Formula	Space group	Case	Method	Strain perpendicular to the (001) plane [%]
barium zirconium titanium oxide (Ba2ZrTiO6)	P4/mmm	+1% biaxial strain in the (001) plane	PBE	-0.620
tantalum silicide (Ta2Si)	I4/mcm	+1% biaxial strain in the (001) plane	PBEsol	-0.785
gold gallium telluride (AuGaTe2)	P4/nmm	-1.5% biaxial strain in the (001) plane	PBE	0.893
L10 NiFe	P4/mmm	+1% biaxial strain in the (001) plane	PBEsol	-1.005
Tl3GeF7	P4/mbm	+1.6% biaxial strain in the (001) plane	r²SCAN	-1.607
Si5C3Ge2	I-4m2	-1.6% biaxial strain in the (001) plane	PBEsol	1.380
Pb3SnRu2O9	P4/mmm	+1.5% biaxial strain in the (001) plane	PBEsol	-0.942
rubidium calcium indium phosphide (RbCaInP2)	P-4m2	-2.4% biaxial strain in the (001) plane	PBEsol	1.355
tantalum tungsten molybdenum silicide (TaWMo2Si8)	I-4m2	+1% biaxial strain in the (001) plane	PBE	-0.378
neodymium iron silicide (NdFeSi)	P4/nmm	-1.5% biaxial strain in the (001) plane	PBE	1.512
hafnium niobium carbide (HfNbC2)	P4/mmm	+4.5% biaxial strain in the (001) plane	PBEsol	-1.604
ZnHgI4	P-4m2	-2.4% biaxial strain in the (001) plane	PBE+D3(BJ)	2.718